Computed values

rev-vdW-DF2 run on H2(a) → 2 H(a) over Ru(0001) predosed with O to 7.9 atoms/nm², 1.02 nm² cell finished: breaking H–H bond length in the transition state = 1.26 Å, imaginary frequency of the transition state (magnitude, rigid slab) = 763 1/cm, transition-state net Bader charge of the adsorbate = -0.11 e, ZPE correction to the forward barrier = -0.09 eV
rev-vdW-DF2 run on surface step H2* + Cl* → HCl* + H* over Si-terminated CoSi2(111) finished: breaking H–H bond length in the transition state = 1.06 Å, r(H···Cl) of the newly forming bond in the transition structure = 1.54 Å, imaginary frequency of the transition state (magnitude, rigid slab) = 720 1/cm, transition-state net Bader charge of the adsorbate = -0.62 e, ZPE correction to the forward barrier = -0.01 eV
rev-vdW-DF2 run on decomposition of surface-bound H2 to 2 surface-bound hydrogen atoms on the Mo(321) facet (remark: it probably has a faster way to split) finished: breaking H–H bond length in the transition state = 1.11 Å, imaginary frequency of the transition state (magnitude, rigid slab) = 840 1/cm, transition-state net Bader charge of the adsorbate = -0.39 e, ZPE correction to the forward barrier = -0.08 eV
rev-vdW-DF2 run on reaction H2* + Cl* → HCl* + H* on Si-terminated ZrSi2(021) (axes c < a < b) finished: breaking H–H bond length in the transition state = 0.87 Å, r(H···Cl) of the newly forming bond in the transition structure = 1.77 Å, imaginary frequency of the transition state (magnitude, rigid slab) = 231 1/cm, transition-state net Bader charge of the adsorbate = -0.69 e, ZPE correction to the forward barrier = -0.07 eV
rev-vdW-DF2 run on the reaction H2* + Cl* → HCl* + H* on Mo/N-terminated β-Mo2N(001) finished: breaking H–H bond length in the transition state = 2.20 Å, r(H···Cl) of the newly forming bond in the transition structure = 1.32 Å, imaginary frequency of the transition state (magnitude, rigid slab) = 238 1/cm, transition-state net Bader charge of the adsorbate = -0.46 e, ZPE correction to the forward barrier = -0.12 eV
rev-vdW-DF2 run on H2(a) → 2 H(a) over Ir(111) predosed with F to 13.6 atoms/nm², 1.03 nm² cell finished: breaking H–H bond length in the transition state = 2.00 Å, imaginary frequency of the transition state (magnitude, rigid slab) = 640 1/cm, transition-state net Bader charge of the adsorbate = 0.09 e, ZPE correction to the forward barrier = -0.05 eV
rev-vdW-DF2 run on H2 dissociation (H2* → 2 H*) on Rh(111) with 2.5 preadsorbed Cp ligands per nm², 1.57 nm² cell finished: breaking H–H bond length in the transition state = 1.05 Å, imaginary frequency of the transition state (magnitude, rigid slab) = 378 1/cm, transition-state net Bader charge of the adsorbate = -0.04 e